Calculated properties

## tetragonal CuRbCs4O2Te (space group P4/mmm), strained +1.12% in shear between [110] and [001]
DFT-r2SCAN results
E(ε) − E(0): 0.080 meV per atom
τ_shear: 0.062 GPa

## scheelite-type MoCaO4, (110)-plane biaxial strain: +2%
DFT (LDA) results
E(ε) − E(0): 4.176 meV per atom
half-trace of the in-plane stress tensor (compression negative): 2.758 GPa

## rhombohedral ordered Ga0.5Al0.5N (space group R3m), (0001)-plane biaxial strain: +2%
PET-OMat-S (machine-learned potential) results
E(ε) − E(0): 11.79 meV per atom
half-trace of the in-plane stress tensor (compression negative): 8.158 GPa

## trigonal Zn2CaP2 (space group P-3m1), (0001)-plane biaxial strain: -1.5%
DFT-PBEsol results
E(ε) − E(0): 5.236 meV per atom
half-trace of the in-plane stress tensor (compression negative): -2.945 GPa

## 2H-MoTe2 (space group P63/mmc), strained +1.5% in shear between [1-100] and [0001]
r2SCAN+rVV10 results
E(ε) − E(0): 0.327 meV per atom
τ_shear: 0.271 GPa

## Ti4N3 (space group Cmmm), -2.25% uniaxial strain along [010], other dimensions held
GFN1-xTB (tight binding) results
E(ε) − E(0): 4.804 meV per atom
tension-positive uniaxial stress: -6.709 GPa

## orthorhombic SiS2 (space group Ibam), -1.5% uniaxial deformation along [100], cell otherwise fixed
rev-vdW-DF2 results
remark: doubtful: it relaxed to a cell whose proportions differ from the given one's by over 8%
E(ε) − E(0): 0.439 meV per atom
tension-positive uniaxial stress: -0.270 GPa

## rhombohedral Ga6InP7 (space group R3m), +2% biaxial strain in (0001), no Poisson relaxation
DFT-PBEsol results
E(ε) − E(0): 9.957 meV per atom
half-trace of the in-plane stress tensor (compression negative): 3.658 GPa